Q: What does r²SCAN+rVV10 give for BeO [No. 223]?
A: The net moment is 0.00 μB per atom.

Task: estimate the r²SCAN result for AlTaO4 [No. 65].
Answer: net moment 0.00 μB per atom

Q: What does r²SCAN give for Hf5ZnSb3 [No. 193]?
A: The net moment is 0.00 μB per atom.

Task: estimate the r²SCAN result for Cu2GeSe2S [No. 9].
Answer: net moment 0.00 μB per atom

Task: estimate the LDA result for Zr48CoSi15 [No. 1].
Answer: net moment 0.00 μB per atom

Q: What does r²SCAN+rVV10 give for La5Bi4Se [No. 71]?
A: The net moment is 0.00 μB per atom.

Q: What does PBEsol give for Hf3BN2 [Cmcm]?
A: The net moment is 0.00 μB per atom.

Task: estimate the PBEsol result for Zr3Si [No. 86].
Answer: net moment 0.00 μB per atom

Task: estimate the r²SCAN result for ScHf4N [No. 15].
Answer: net moment 0.00 μB per atom

Q: What does r²SCAN give for NpGe3 [No. 221]?
A: The net moment is 0.00 μB per atom.

Task: estimate the rev-vdW-DF2 result for r-BS [No. 166].
Answer: net moment 0.00 μB per atom

Task: estimate the r²SCAN result for Ti3O(PO4)3 [No. 11].
Answer: net moment 0.00 μB per atom

Task: estimate the r²SCAN result for Cu2CdIn2Se5 [No. 20].
Answer: net moment 0.00 μB per atom

Q: What does r²SCAN+rVV10 give for PtTe [No. 84]?
A: The net moment is 0.00 μB per atom.

Task: estimate the r²SCAN+rVV10 result for Ca2Cd2Te3Se [No. 5].
Answer: net moment 0.00 μB per atom

Task: estimate the B3LYP result for TiSn15O32 [No. 69].
Answer: net moment 0.00 μB per atom